Calculated properties

| formula | symmetry | system | theory | remark | result |
|---|---|---|---|---|---|
| Ir(Me-amd)(CO)2/HCHO process for thermal Ir ALD on Ir(111) | - | doses: 10 Pa for 2 s then 100 Pa for 10 s, with 5 s purges, Me-amd: N,N'-dimethylacetamidinate | a mean-field microkinetic model on optB88-vdW//rev-vdW-DF2 (worse than guessing on published processes) | this model missed its lab check; the model has no sink for the precursor's carbon, so any that stays limits growth; unlimited, CVD-like growth from an endless supply of gas, with solid C favoured | net Ir deposition per ALD cycle at 300 °C 53 atoms/nm²; net Ir deposition per ALD cycle at 400 °C 400 atoms/nm² |
| 4H-SiC | - | S at the C position, ground-state structure at each charge state q | r²SCAN | not checked against measurements | lowest principal elastic dipole moment at charge 0 (positive sign: defect expands the lattice) 13.8 eV; P2 (q = 0), elastic dipole tensor eigenvalue with P1 ≤ P2 ≤ P3 (positive for expansion) 14.7 eV; maximum eigenvalue of the elastic dipole tensor Pij for q = 0 (positive = expansive) 19.2 eV |
| clean Si(001)-2×1 | - | band of the antisymmetric Si-H stretch of SiH2 bonded to two Ge (one mode per cell) at the reacting site after the step SiH2(g) → SiH2* (at neighbouring atoms of two dimers in one row (bare Ge and bare Ge)), 2.4 nm² cell | PBEsol | not checked against measurements; the product may have lower forms | IR intensity per cell from the dynamic dipole normal to the surface 28 km/mol |
| the gas-phase reaction Mo(CO)5 + SiF(OH)(OSiH3)2 → MoH(OSiF(OSiH3)2)(CO)5 | - | second reactant: a molecular model of a silanol beside a fluoride; surface modeled: silica | PW6B95-D3(BJ)//ωB97X-D3(BJ) | not checked against measurements; the product's new H bridges the metal and a ligand's carbon | ΔHr(T = 298 K) 18.2 kJ mol⁻¹ |
| AlH3(N(CH3)3) adsorbed on Al/Sc-terminated Al3Sc(111) precovered with 16.4 Al per nm² | - | cell cross-section 1.16 nm^2 | r2SCAN+rVV10//rev-vdW-DF2 | the same calculation in rev-vdW-DF2 missed its lab check on clean surfaces; the surface itself rearranges | chemisorption or physisorption energy (negative if bound) -1.27 eV |
| clean TiN(100) surface | - | C atom (in C8H10O2Ru; bonded to 2 H, C and Ru; one of 2 alike) of the adsorbed product of the step Ru(dmbd)(CO)3 → Ru(dmbd)(CO)2* + CO* (dmbd = 2,3-dimethylbutadiene), coverage 0.86 × 10¹⁴ cm⁻² | PBEsol ΔSCF on r2SCAN+rVV10 geometries | not checked against measurements; the product may have lower forms; the hole is probably overscreened in this small cell; a charge-transfer final state, so the main line may lie higher | core-level C 1s binding-energy shift (relative to C bonded to 2 H, C and Ru in gaseous Ru(dmbd)(CO)3, after adding the adsorbate-free surface's work function) -3.05 eV |
| amorphous gallium zinc oxide with an atomic Ga:Zn ratio of 1:5 | - | 11 O atoms (those within 4 Å of the defect) at an O vacancy (charge +2; the missing O was bonded to 4 Zn; nearest metals Zn at 2.1 Å, Zn at 2.3 Å, Zn at 2.3 Å, Zn at 2.4 Å and Zn at 2.9 Å) | r²SCAN | not checked against measurements; a learned potential made the glass; without the cell's charged background, about 0.2 eV higher per unit of positive charge | average defect-induced change in the initial-state O 1s binding energy of the same atoms 0.28 eV |
| reaction of an adsorbed chlorine atom with NH3* to produce surface-bound NH2 and HCl species on the Si-terminated C49-TiSi2(021) facet (unit cell with a < c < b) | - | - | RPBE//rev-vdW-DF2 | not checked against measurements | reaction energy for separately adsorbed reactants and products 0.43 eV |
| Ta(CH3O) adsorbed on Si-terminated TaSi2(10-12) | - | - | optB88-vdW//rev-vdW-DF2 | the same calculation in rev-vdW-DF2 missed its lab check | formation energy relative to Ta(s), CH4(g), H2O(g) and H2(g) -0.39 eV |
| adsorbed Ta(NH)Br on ε-TaN(10-11) (N termination) | - | - | RPBE//rev-vdW-DF2 | the same calculation in rev-vdW-DF2 missed its lab check | formation energy relative to Ta(s), HBr(g), NH3(g) and H2(g) -2.70 eV |
| c-BN | - | C at the B position, 1E20 defects/cm3 of charge -1, C relaxes away from the ideal site, phonon scattering by carriers not included | PBEsol (partly with r2SCAN force constants) + T-matrix and Boltzmann transport | the same calculation in r2SCAN missed its lab check on dopants that give free carriers; the defect's scattering is probably a little low | lattice thermal conductivity suppression (1 − κL/κL,0) at 300 K 47 %; 1/κ_defective − 1/κ_pristine at 300 K 1.0 m K/kW |
| monoclinic (P21/c) HfO2 with Ba on 3.12% of the cation sites and compensating vacancies on 1.56% of the O sites | - | clamped to the polar phase's (111) plane at +2% biaxial strain, in its own lowest orientation, one quasi-random Hf31BaO63 cell | HSE06 on r2SCAN+rVV10 geometries | not checked against measurements | calculated electronic band gap (counting any defect levels) 5.6 eV |
| EuGe2-type CaSi2 | P-3m1 | r2SCAN-optimized geometry | PBEsol + Boltzmann transport with a constant mean free path | not checked against measurements | orbital MR (B ⊥ I, Bλ = 100 T nm, three-axis average) 0.73 %; orbital MR (B ⊥ I, Bλ = 1000 T nm, three-axis average) 36 %; orbital LMR at B × MFP = 100 T nm (mean of three axes) 0.23 %; orbital LMR at B × MFP = 1000 T nm (mean of three axes) 8.8 % |
| hydrogenated amorphous silicon carbon nitride (SiCN:H) with 21 at.% H (model composition Si46N32C26H28) | - | one CH4 molecule, at the bottleneck of a single glass model, ring made of 11 Si, 5 C and 6 N, centered 1.82 Å from the nearest atom of the undeformed glass, closest gas–glass pair H–H at 1.73 Å | r2SCAN+rVV10 | the glass is a bond-switching model; for the intact gas, which may also react with the glass | diffusion jump length λ 5.7 Å; Δr_max of the glass atoms (initial to final state of the jump) 0.2 Å; activation energy for that single hop out of the shallower well (coarser computational settings) 0.93 eV; Em of that single hop from its lower-energy site (coarser settings) 1.01 eV |
| single Ru adatom at a type-A step edge (square microfacet) of Ru(0001) with every third edge atom replaced by In | - | - | transition-state theory on RPBE with PBEsol's prefactor | the same calculation in r2SCAN+rVV10 missed its lab check on barriers; the adatom is metastable, as it's lower once it enters or rearranges the surface; the added element's arrangement is assumed | single-path rate of adatom descent at the step via the hopping mechanism at 25 °C 0.021 s⁻¹; single-path rate of adatom descent at the step via the hopping mechanism at 100 °C 16 s⁻¹; single-path rate of adatom descent at the step via the hopping mechanism at 250 °C 31000 s⁻¹; single-path rate of adatom descent at the step via the hopping mechanism at 400 °C 2e+06 s⁻¹ |
| an O vacancy with added F near the interface of amorphous Al2O3 on amorphous In3GaZn2O8 | - | 0.4 Å into the amorphous In3GaZn2O8 from interface 1 | HSE06 | one site in one model; not checked against measurements | F binding energy at fixed charge state q = +1 (free-atom reference, positive = bound) 6.20 eV |
| solution reaction HF + Si(OH)3(OHf(OH)3) → Si(OH)4 + HfF(OH)3 (solvent: water) | - | un-ionized molecules at 1 M in pure water, without explicit solvation | PBE0-D3(BJ)/SMD//B3LYP-D4 | checked against only a few measurements; the continuum hydrates HF too weakly | change in Gibbs energy on reaction at 25 °C -38.3 kJ mol⁻¹ |
| dried a-SiO2 with strained, exposed Si atoms and 1.4 free OH groups per nm² | - | C atom (bonded to H, N and C, and to Si of the surface) of intact adsorbed pyrrole, coverage 0.69 × 10¹⁴ cm⁻² | PBEsol ΔSCF on r2SCAN+rVV10 geometries | its lab check passed, but had no case like this; one small patch, and a learned potential made the glass; the surface is metastable, as it has a lower form | C 1s XPS binding energy referred to the vacuum level of the surface before adsorption and calibrated to a single measured peak 292.15 eV |
| bare (111)-oriented copper surface | - | C atom (in CH3S; bonded to 3 H and S; one of 2 alike) of reacted Me2S2 (split into 2 × CH3S (on Cu)), coverage 1.14 × 10¹⁴ cm⁻² | r2SCAN ΔSCF on r2SCAN+rVV10 geometries | its lab check passed, but had no case like this; other products may be lower | C 1s binding energy (referenced to the Fermi level, calibrated to one measured line) 284.52 eV |
| Σ51 (772)[1-10] symmetric tilt grain boundary in bcc Mo | - | - | PBEsol | the same calculation in r2SCAN missed its lab check | interfacial energy of the grain boundary 1.990 J/m^2 |
| gas-phase reaction WF6 + HI → WF5I + HF | - | - | transition-state theory with Eckart tunneling on r2SCAN-D4//ωB97X-D3(BJ) | the same calculation in ωB97M-V missed its lab check on rates; part of the path wasn't followed, so the barrier may be higher | log10 rate constant (cm3 molecule-1 s-1, 100 °C, high-P limit) -28.2; log10 rate constant (cm3 molecule-1 s-1, 200 °C, high-P limit) -24.9; log10 rate constant (cm3 molecule-1 s-1, 300 °C, high-P limit) -22.7; log10 rate constant (cm3 molecule-1 s-1, 400 °C, high-P limit) -21.2 |
| thermal ALD of Rh on Rh(111) from Rh(Me-amd)(CO)2, then chd | - | doses: 10 Pa for 2 s then 100 Pa for 10 s, with 5 s purges, Me-amd: N,N'-dimethylacetamidinate, chd: 1,3-cyclohexadiene | a mean-field microkinetic model on r2SCAN+rVV10//rev-vdW-DF2 (worse than guessing on published processes) | this model missed its lab check; the model has no sink for the precursor's carbon, so any that stays limits growth; the slab's lower magnetic state isn't used; no growth of Rh, with solid C favoured; that may be false, as this functional puts deposition too far uphill | net Rh deposition per ALD cycle at 200 °C 0.00 atoms/nm²; net Rh deposition per ALD cycle at 400 °C 0.11 atoms/nm² |
| amorphous 1:2:1 indium-gallium-zinc oxide | - | Ga atom (bonded to 4 O; 2.87 Å from the defect) at an O vacancy holding one H (charge +1; as H on metal; the missing O was bonded to 1 In, 2 Ga and 1 Zn; nearest metals Zn at 1.9 Å, In at 2.0 Å, Ga at 2.4 Å, Ga at 2.9 Å and Ga at 3.2 Å) | r²SCAN | such values missed their lab check; a learned potential made the glass; includes a lasting rearrangement of the glass | NQCC C_Q for Ga-71 17.9 MHz; asymmetry parameter η of the electric field gradient tensor 0.42 |
| the gas-phase dissociative ionization e⁻ + AlMe2(NCO) → AlMe(NCO)⁺ + CH3 + 2 e⁻ | - | - | ωB97M-V//ωB97X-D3(BJ) | not checked against measurements | minimum energy thermochemically required for the reaction at 0 K 10.36 eV |
| gas-phase reaction CH2ICHO → CH2CO + HI | - | - | ωB97M(2)//ωB97M-V | the same calculation in ωB97M-V missed its lab check on main-group barriers | activation enthalpy ΔH‡ at 298 K, one step 235.0 kJ mol⁻¹ |
| NiAl | Pm-3m | Hf at the Al position | RPBE | not checked against measurements | E_f − E_f,min for Hf sites, Ni-rich limit bounded by zero native defect formation energy 0.00 eV; E_f − E_f,min for Hf sites, Al-rich limit bounded by zero native defect formation energy 0.00 eV; formation energy relative to the most stable Hf site, at the midpoint of the chemical potential range 0.00 eV |
| unsupported 4-cation-layer HfO2 (112) slab cleaved from the tetragonal P42/nmc phase | - | orientation given in the axes of a 3.6 × 3.6 × 5.2 Å cell, both faces clean | r2SCAN+rVV10 | not checked against measurements; the film left that phase as it relaxed, and what it became depends on the search | mean metal–ligand bond distance ⟨d⟩ in metal layer 1 numbered from the surface and averaged over the two faces 2.095 Å; mean metal–ligand bond distance ⟨d⟩ in metal layer 2 numbered from the surface and averaged over the two faces 2.114 Å |
| the reaction HBr* → Br* + H* on Si-terminated hexagonal MoSi2(10-11) | - | - | harmonic transition-state theory on rev-vdW-DF2 | this method missed its lab check on barriers; the surface itself rearranges | log10 of the reverse rate coefficient in s⁻¹ per surface site at 300 °C, for unit coverages of the reacting species -0.9 |
| entrance-channel complex of the gas-phase RhF6 + AlCl3 → RhClF5 + AlCl2F exchange reaction | - | quartet state | ωB97X-D3(BJ) | - | Rh–F separation for the bond that undergoes scission in the reaction 2.01 Å; rhodium-fluorine bond order from Mayer analysis for the bond that the reaction breaks 0.41; Al–Cl separation for the bond that undergoes scission in the reaction 2.20 Å; aluminum-chlorine bond order from Mayer analysis for the bond that the reaction breaks 0.82; d(Rh–Cl) for the bond formed by the reaction 4.32 Å; Rh-Cl Mayer bond order (bond formed by the reaction) 0.00 |
| the reaction Ir(CH2CHCH)* → Ir* + CH2CHCH* on Al/Ir-terminated IrAl(110) | - | - | RPBE//rev-vdW-DF2 | this method puts whole depositions too far uphill | reaction energy for separately adsorbed reactants and products 1.03 eV |
| monoclinic ZrO2 | P21/c | Mo on Zr's site, net spin 2 μB at charge 0 and 3 μB at charge -1 | r²SCAN | the host also self-traps holes; such values missed their lab check | FWHM at 0 K of the luminescence from hole capture by a centre of charge -1 0.50 eV |
| erbium-doped Hf0.5Zr0.5O2 in the polar Pca2_1 phase, Er on 12.5% of cation sites with compensating V_O on 3.12% of O sites | - | fully relaxed (zero stress), one Hf14Zr14Er4O62 SQS realization, single ferroelectric domain, Voigt axes 1 ∥ long lattice vector and 3 ∥ P counted from fluorite | LDA | not checked against measurements | elastic stiffness C11 354 GPa; elastic stiffness C22 395 GPa; elastic stiffness C33 397 GPa; elastic stiffness C23 143 GPa; elastic stiffness C13 133 GPa; elastic stiffness C12 161 GPa |